Relaxed structures from a DFT study of interstitial H near the interface of SiO2 on relaxed Si0.25Ge0.75(001)

They can include metastable forms and reference structures, such as a clean host or a free molecule. Learned potentials proposed many of the starting structures, and made any amorphous part.

A periodic cell (Ge140H9O144Si132, charge -1), relaxed in HSE06:
425
Lattice="11.2212 11.2212 0 -11.2212 11.2212 0 0.0683 0.5976 30.4881" pbc="T T T"
O -0.66 5.578 0.109
O -0.655 16.794 0.105
O -0.078 0.305 0.362
O -0.09 11.522 0.366
Ge 1.671 7.415 0.49
O -5.831 9.286 0.453
O 5.383 9.29 0.46
O -7.628 11.103 0.456
O 3.588 11.11 0.45
Ge -4.54 12.389 0.496
Ge 6.682 12.389 0.496
Ge 1.671 18.637 0.486
Si 4.799 4.818 0.722
Si -4.53 6.375 0.743
Si 4.801 16.042 0.726
Si -4.535 17.598 0.739
Si 0.982 1.471 0.802
Si -1.137 10.357 0.839
Si 10.09 10.363 0.827
Si 0.969 12.692 0.796
Si -1.58 4.496 0.897
Si -1.585 15.718 0.889
Si -5.331 8.368 1.721
Si 5.887 8.368 1.722
Si -8.452 11.588 1.82
Si 2.763 11.594 1.813
Ge 2.908 5.808 1.874
Ge -5.548 14.15 1.927
Ge 5.674 14.15 1.926
Ge 2.907 17.03 1.873
Ge 0.104 8.633 1.97
Ge -2.878 11.407 2.032
Ge 8.348 11.407 2.027
Ge 0.102 19.857 1.963
Ge -0.153 3.035 2.095
Ge -0.16 14.257 2.092
Ge -2.898 5.748 2.334
Ge -2.901 16.97 2.328
Ge 1.462 4.399 3.334
Ge -6.929 7.271 3.277
Ge 4.293 7.269 3.28
Ge -4.163 9.815 3.324
Ge 7.061 9.816 3.321
Ge -9.635 10.02 3.313
Ge 1.588 10.023 3.312
Ge -7.051 12.828 3.327
Ge 4.168 12.829 3.323
Ge 1.459 15.62 3.329
Ge -1.357 7.272 3.432
Ge -1.359 18.494 3.427
Ge -1.508 1.604 3.506
Ge -1.51 12.826 3.507
Ge -4.203 15.408 3.583
Ge 7.018 15.407 3.583
Ge 0.044 0.142 4.737
Ge -5.627 11.308 4.683
Ge 5.593 11.309 4.679
Ge 0.043 11.363 4.735
Si 2.833 3.006 4.764
Ge -5.647 5.754 4.776
Ge 0.037 5.782 4.779
Ge 5.574 5.754 4.78
Si -8.306 8.621 4.751
Si -2.741 8.612 4.835
Si 2.916 8.624 4.752
Si 8.48 8.612 4.835
Si 2.831 14.227 4.76
Ge 0.036 17.003 4.775
Si -2.778 2.939 4.988
Si -2.779 14.161 4.989
Ge 1.44 1.593 6.135
Ge -4.157 7.164 6.144
Ge 1.478 7.223 6.127
Ge 1.44 12.815 6.133
Ge -4.157 18.386 6.148
Ge 1.477 18.442 6.126
Si -1.356 4.379 6.2
Si 4.183 4.371 6.166
Si -6.985 9.976 6.15
Si -1.355 9.986 6.162
Si 4.237 9.977 6.15
Si 9.866 9.986 6.163
Ge -4.221 12.707 6.189
Ge 6.999 12.707 6.188
Si -1.356 15.601 6.199
Si 4.183 15.592 6.159
Ge -5.585 8.595 7.537
Ge 5.635 8.598 7.54
Ge -8.367 11.378 7.548
Ge 2.852 11.379 7.548
Ge 5.593 14.191 7.547
Ge 0.034 2.985 7.571
Ge -2.756 5.763 7.58
Ge 2.83 5.773 7.566
Ge 0.03 8.601 7.561
Ge -2.746 11.344 7.578
Ge 8.474 11.346 7.578
Ge -5.627 14.188 7.551
Ge 0.034 14.205 7.57
Ge -2.755 16.983 7.581
Ge 2.832 16.991 7.561
Ge 0.032 19.821 7.561
Ge -1.377 1.58 8.993
Ge 1.447 4.359 9.004
Ge -6.994 7.198 8.971
Ge -1.387 7.201 9.005
Ge 4.228 7.201 8.976
Ge -4.157 9.948 8.993
Ge -9.76 9.975 9.002
Ge 1.46 9.973 9.002
Ge 7.063 9.952 8.995
Ge -7.013 12.808 9.011
Ge -1.376 12.8 8.992
Ge 4.206 12.811 9.008
Ge -4.163 15.552 8.987
Ge 1.449 15.58 9.002
Ge 7.056 15.555 8.986
Ge -1.387 18.423 9.005
Si -2.745 2.974 10.389
Ge 0.002 5.745 10.401
Si -8.355 8.584 10.392
Si -2.784 8.588 10.402
Si 2.859 8.584 10.397
Ge -5.569 11.379 10.394
Ge 0.031 11.379 10.416
Ge 5.648 11.388 10.394
Si -8.372 14.219 10.409
Si -2.745 14.187 10.389
Si 2.845 14.217 10.412
Ge -5.604 16.979 10.376
Ge 0.007 16.965 10.397
Ge 5.617 16.982 10.377
Si -2.783 19.813 10.401
Ge 0.037 22.608 10.414
Si -6.973 9.966 11.743
Si -1.409 9.965 11.741
Si 4.248 9.97 11.742
Si -1.405 21.193 11.733
Si -1.387 4.331 11.778
Ge 1.461 7.149 11.763
Ge -4.19 7.185 11.78
Ge -9.755 12.837 11.808
Ge -4.134 12.816 11.79
Ge 1.46 12.832 11.812
Ge 7.088 12.824 11.789
Si -6.998 15.594 11.766
Si -1.387 15.555 11.768
Si 4.216 15.599 11.766
Ge -4.186 18.404 11.772
Ge 1.456 18.382 11.756
Ge -2.791 5.723 13.146
Ge -0.038 8.54 13.086
Ge -8.287 11.395 13.144
Ge -2.784 16.941 13.137
Ge -0.028 19.78 13.086
Ge 0.044 3.033 13.235
Ge 2.829 5.708 13.214
Ge -5.629 8.59 13.197
Ge 5.588 8.585 13.184
Ge -2.733 11.361 13.192
Ge 2.914 11.377 13.154
Ge 8.498 11.377 13.182
Ge 0.014 14.233 13.231
Ge -5.564 14.266 13.156
Ge 5.657 14.282 13.159
Ge 2.829 16.946 13.21
Ge 1.401 9.941 14.423
Ge 1.408 21.201 14.408
Ge -1.38 18.325 14.537
Ge -1.377 7.084 14.556
Ge 4.143 7.2 14.627
Ge -4.129 9.927 14.603
Ge 7.104 9.921 14.565
Ge 4.343 12.828 14.575
Ge 9.858 12.831 14.632
Ge -6.905 12.858 14.589
Ge 4.125 18.441 14.636
Ge -1.387 12.821 14.652
Ge 1.449 15.572 14.73
Ge -4.219 15.683 14.659
Ge 7.002 15.682 14.682
Ge 1.52 4.302 14.766
Si -2.706 8.514 15.946
Si 2.655 8.584 15.94
Ge 0.093 11.331 15.942
Si -2.682 19.771 15.928
Si 2.665 19.861 15.933
Ge 0.134 22.607 15.941
Ge -5.47 11.399 15.991
Ge 5.768 11.364 15.984
Si 2.892 14.096 16.039
Si -2.81 14.248 15.996
Si 8.435 14.245 15.99
Ge 0.042 5.799 16.112
Ge 5.59 5.936 16.107
Si -8.168 14.202 16.139
Ge 0.012 17.055 16.128
Ge 5.554 17.154 16.124
Ge -7.468 10.442 17.036
Ge 3.778 10.373 17.02
Si -0.904 9.506 17.124
Si 2.052 12.079 17.107
Si -9.139 12.211 17.075
Si -0.881 20.775 17.079
Si 0.83 19.079 17.246
Si 0.82 7.794 17.283
Si 7.215 12.776 17.336
Si -4.178 7.38 17.427
Si 7.072 7.412 17.393
Si -4.066 12.826 17.364
Si 4.271 15.525 17.375
Ge -1.31 4.225 17.486
Ge -1.318 15.439 17.48
Si -6.833 15.897 17.769
H -0.311 3.171 17.986
H -0.292 14.401 17.963
O 8.405 12.143 18.306
O -2.871 12.171 18.33
O 2.794 4.796 18.352
O -3.532 6.237 18.378
O 6.519 8.57 18.445
O -3.447 17.527 18.353
O -4.736 8.535 18.468
H 3.981 10.035 18.494
H -7.269 10.09 18.51
Si 5.544 13.892 18.528
O 3.312 16.298 18.505
O -1.352 9.996 18.634
Si -5.694 14.015 18.594
O -1.311 21.198 18.618
O -9.395 12.168 18.73
H 4.882 5.726 18.755
O 1.859 12.026 18.767
O 1.012 7.591 18.925
O 1.015 18.948 18.897
O 4.349 12.847 18.958
O -6.943 13.016 18.979
Si -2.361 5.512 19.218
Si -2.338 16.742 19.213
Si -2.251 11.113 19.381
Si 9.025 11.095 19.37
Si 2.915 12.819 19.7
O 0.911 16.468 19.654
Si 2.182 4.551 19.818
O -1.357 6.672 19.772
Si -8.347 12.856 19.751
O 2.25 14.269 19.825
Si 2.387 15.849 19.756
O -1.269 17.835 19.78
O 0.684 5.143 19.872
Si 6.675 9.165 19.94
O 6.214 14.384 19.918
Si 0.24 6.691 20.029
Si -4.577 9.148 19.959
O -3.529 10.367 20.046
O 7.747 10.365 20.049
O -4.919 14.288 20.009
Si 0.329 17.946 19.964
O 2.162 3 20.208
O -3.066 4.807 20.506
O -6.024 9.664 20.505
O 5.238 9.724 20.474
O -1.283 11.84 20.486
O 9.988 11.842 20.462
O -3.067 16.067 20.499
O 2.976 5.256 21.018
O -4.078 8.001 21.007
O 7.134 8.01 21
Si -4.465 15.437 21.023
Si 6.716 15.465 20.983
O -7.996 12.064 21.102
O -5.625 16.548 21.14
O 5.593 16.624 21.061
O 3.172 12.244 21.171
O 3.001 16.31 21.166
O 4.077 7.534 21.301
O 3.972 18.702 21.275
O 0.58 7.224 21.514
O 0.673 18.395 21.474
Si 4.232 5.972 21.674
Si -6.807 8.961 21.744
Si 4.466 9.035 21.729
Si 4.231 17.172 21.712
Si -0.668 11.476 21.948
Si 10.587 11.478 21.931
O -8.1 9.775 22.248
O 3.151 9.852 22.175
O -1.166 9.966 22.2
O -10.248 11.461 22.182
O 0.947 11.457 22.173
O -1.138 21.188 22.168
Si -8.641 11.308 22.353
Si 2.557 11.355 22.357
O -4.231 14.71 22.439
O 6.865 14.694 22.382
Si -4.286 7.981 22.612
Si 6.936 8.022 22.609
O -5.689 8.755 22.926
O 5.584 8.885 22.921
O -1.304 12.474 23.044
O 9.935 12.471 23.02
Si 0.472 6.945 23.096
Si 0.518 18.141 23.055
O -4.307 6.468 23.162
O -4.392 17.745 23.189
O 4.136 5.782 23.28
O 4.226 17.032 23.322
O -0.218 5.519 23.401
O -3.088 8.685 23.382
O 8.189 8.652 23.354
O -0.203 16.732 23.367
Si -1.578 9.167 23.524
Si -1.531 20.374 23.488
O -0.428 19.246 23.728
O 1.903 7.027 23.823
O -0.492 8.027 23.788
O -8.085 11.881 23.765
O 3.093 11.875 23.797
O 1.943 18.207 23.794
Si -4.604 14.277 23.938
Si 6.585 14.255 23.901
O -5.976 13.44 24.046
O 5.219 13.419 24.048
O 7.746 13.23 24.349
Si 9.355 13.179 24.344
O -1.338 3.458 24.358
Si -1.854 13.192 24.378
O -3.462 13.253 24.44
O -1.315 14.689 24.367
Si 3.186 6.307 24.473
Si 3.212 17.515 24.488
Si -1.082 16.239 24.628
Si -1.085 4.999 24.657
Si -4.052 5.908 24.661
Si -4.062 17.159 24.662
O -1.61 10.105 24.803
Si -7.113 12.611 24.837
O 6.563 15.626 24.784
O -4.669 15.658 24.806
O -2.46 17.061 24.796
O -1.564 21.298 24.777
O -2.458 5.82 24.864
Si 4.092 12.593 24.854
O 2.783 5.038 25.372
O 3.959 7.383 25.395
O 2.797 16.228 25.352
O 3.928 18.598 25.444
O -8.006 13.681 25.642
O -4.705 6.974 25.704
O 6.543 6.99 25.743
O 9.831 12.442 25.706
O -1.35 12.46 25.732
O 3.221 13.664 25.68
O -6.466 11.589 25.936
O 4.751 11.568 25.938
O -0.25 5.148 26.022
Si -0.997 10.913 26.014
Si 10.228 10.906 25.994
O -0.261 16.421 26
O 0.612 10.729 26.114
O 0.619 21.979 26.102
Si 3.221 3.878 26.392
Si -6.033 7.592 26.432
Si 5.186 7.588 26.429
Si 3.229 15.094 26.403
O -5.998 9.161 26.847
O 5.21 9.152 26.865
O -6.572 15.404 27.077
O 4.656 15.424 27.078
Si -6.708 10.586 27.199
Si 4.507 10.578 27.211
O -1.642 10.317 27.374
O 9.587 10.302 27.352
O -8.313 10.428 27.359
O 2.902 10.432 27.377
Si -9.795 11.014 27.485
Si 1.418 11.015 27.493
O 2.186 3.819 27.604
Si -0.488 5.07 27.605
O 2.191 15.048 27.612
Si -0.497 16.313 27.583
O 4.973 6.708 27.771
O -9.9 12.587 27.787
O 1.305 12.593 27.77
O 5.013 17.945 27.787
O -1.998 16.811 27.949
O -1.988 5.577 27.963
O -0.282 14.784 28.114
O -0.276 3.547 28.154
Si -5.994 16.388 28.212
Si 5.24 16.397 28.22
O 0.586 6.079 28.29
O -4.429 15.998 28.335
O 6.8 15.989 28.344
O 0.579 17.311 28.279
Si 1.178 2.849 28.377
Si 1.164 14.078 28.361
O -6.183 11.156 28.644
O 5.04 11.157 28.648
Si -0.917 9.752 28.702
O 0.639 10.235 28.679
Si -0.915 20.972 28.688
O 0.644 21.442 28.66
O -0.865 8.153 28.848
O -0.874 19.376 28.858
Si -3.149 5.434 29.074
Si -3.157 16.664 29.063
Si 0.179 7.079 29.5
Si 0.177 18.302 29.499
O -3.685 6.831 29.745
H -3.785 13.54 29.739
H 7.432 13.539 29.736
O -6.702 16.201 29.652
O 4.522 16.208 29.654
O -3.692 18.059 29.74
O 1.571 2.812 29.934
O 9.506 10.384 29.932
O 1.538 14.034 29.923
O -1.723 10.364 29.951
O -2.557 15.707 30.245
O -2.554 4.479 30.259
Si -6.114 11.326 30.281
Si 5.106 11.328 30.285
H 2.743 9.029 30.436
H 2.744 20.25 30.43
